crystal, symmetry, theory, net magnetic moment μ [μB/atom]
TiGeO4, "P-42_1m, #113", r²SCAN+rVV10, 0.00